Simulation summary

According to r2SCAN+rVV10//rev-vdW-DF2, *CH3CH2OH → *CH3CH2O + *H on CH2CHCH2*-precovered Ir(111), 2.9 CH2CHCH2* nm⁻² (slab area 1.03 × 10⁻¹⁴ cm² per cell) (remark: the same calculation in rev-vdW-DF2 missed its lab check on clean surfaces' barriers; the layer rearranges into a higher form than its reference, and a lower one may exist) has an Ea,rev (from separately adsorbed products) of 0.76 eV.
At the RPBE//rev-vdW-DF2 level, the dissociation step *CH3OH → *CH3 + *OH on Cl/Mo(110) with 8.9 Cl atoms per nm² already on the surface (slab area 1.12 × 10⁻¹⁴ cm² per cell) (remark: the layer rearranges into a higher form than its reference, and a lower one may exist) shows an Ea,rev (from separately adsorbed products) of 1.46 eV and an apparent activation energy relative to the gas-phase reactant of 2.43 eV.